Simulation summary

At the r2SCAN level, an O atom (bonded to 1 In, 1 Ga and 1 Zn; 4.00 Å from the defect) at an O vacancy (charge +2; the missing O was bonded to 1 In and 2 Zn; nearest metals Zn at 1.9 Å, Zn at 2.3 Å, In at 2.4 Å, Zn at 3.3 Å and In at 3.3 Å) in InGaZnO4 (amorphous, quench rate = 270 K/ps) (remark: such values missed their lab check; a learned potential made the glass) shows a C_Q(¹⁷O) of 6.36 MHz and a η (EFG) of 0.27. According to LAK on r²SCAN geometries, an O atom (bonded to 3 In and 2 Zn; to 3 In and 1 Zn without the defect; 3.35 Å from the defect) at an O vacancy (charge 0; the missing O was bonded to 2 In and 2 Zn; nearest metals In at 1.7 Å, Zn at 2.3 Å, In at 2.5 Å, Zn at 2.6 Å and Zn at 3.1 Å) in amorphous indium-zinc oxide (1:3 In:Zn) (remark: such values missed their lab check; a learned potential made the glass; it may ionize in a larger cell; includes a lasting rearrangement of the glass) has a C_Q(¹⁷O) of 4.33 MHz. At the HSE06 on r²SCAN geometries level, an O atom (bonded to 2 Ga and 1 Zn; 2.81 Å from the defect) at an O vacancy holding one H (charge -1; as H on metal; the missing O was bonded to 2 Ga and 2 Zn; nearest metals Ga at 1.1 Å, Ga at 1.7 Å, Zn at 2.5 Å, Ga at 3.2 Å and Zn at 3.4 Å) in amorphous gallium-zinc oxide (2:1 Ga:Zn) (remark: such values missed their lab check; a learned potential made the glass; metals trap two of the electrons, and in HSE06 such forms are almost never as stable as charge +1; includes a lasting rearrangement of the glass) shows a C_Q(¹⁷O) of 5.34 MHz. According to LAK on r²SCAN geometries, an O atom (bonded to 1 In and 2 Zn; 3.63 Å from the defect) at an O vacancy holding one H (charge -1; as H on metal; the missing O was bonded to 4 In; nearest metals In at 1.7 Å, In at 2.2 Å, In at 2.3 Å, In at 2.6 Å and In at 3.7 Å) in a-InGaZnO (In:Ga:Zn = 5:1:6) (remark: such values missed their lab check; a learned potential made the glass; it may ionize in a larger cell; metals trap two of the electrons, and in HSE06 such forms are almost never as stable as charge +1) has a C_Q(¹⁷O) of 2.72 MHz. At the r2SCAN level, an O atom (bonded to 1 In and 2 Ga at 1.83 to 2.12 Å) in amorphous In-Ga oxide (In:Ga = 1:5) (defect-free, quenched sample 1) (remark: such values missed their lab check; a learned potential made the glass) shows a C_Q(¹⁷O) of 5.46 MHz and a η (EFG) of 0.44. According to r2SCAN, an O atom (bonded to 3 In and 1 Zn; 2.39 Å from the defect) at an O vacancy holding two H (charge 0; as two H on metals; the missing O was bonded to 4 In; nearest metals In at 1.9 Å, In at 2.4 Å, In at 2.6 Å, In at 3.5 Å and In at 3.6 Å) in a-InGaZnO (In:Ga:Zn = 2:1:1) (remark: such values missed their lab check; a learned potential made the glass; includes a lasting rearrangement of the glass) has a C_Q(¹⁷O) of -0.98 MHz and a η (EFG) of 0.68.